DFT results

Crystal; System; Method; Result
monoclinic HfO2(-111) with a hydroxylated surface of 2.3 μ1-OH and 2.3 bridging OH per nm², onto which 0.8 HF per nm² were added; recoil ejection of F from the surface, single trajectory, F bonded to 1 surface Hf atom and 0.16 Å lower than the highest atom, given 8.036 eV of kinetic energy along the outward normal, 1.31 nm² supercell, T = 0 K; r2SCAN molecular dynamics; "mag. moment on the F (atomic spheres, 6.12 fs) 0.00 μB; mag. moment on the F (atomic spheres, 12.89 fs) 0.00 μB; mag. moment on the F (atomic spheres, 19.12 fs) 0.00 μB; mag. moment on the F (atomic spheres, 27.3 fs) 0.00 μB; mag. moment on the F (atomic spheres, 36.16 fs) 0.00 μB; mag. moment on the F (atomic spheres, 43.66 fs) 0.00 μB"
α-cristobalite SiO2(101) with 4.9 single silanols per nm², then modified (added HF: 0.6 per nm²); recoil ejection of F from the surface, kick along the outward normal to the F atom, which has 1 F-Si bond to the surface and lies 1.62 Å below the highest atom, 1.63 nm² cell at 0 K, one trajectory after a recoil of 8.628 eV; r2SCAN molecular dynamics; "mag. moment on the F (atomic spheres, 63.34 fs) 0.36 μB; mag. moment on the F (atomic spheres, 76.84 fs) 0.42 μB; mag. moment on the F (atomic spheres, 91.84 fs) 0.52 μB; mag. moment on the F (atomic spheres, 106.84 fs) 0.60 μB; mag. moment on the F (atomic spheres, 123.34 fs) 0.60 μB"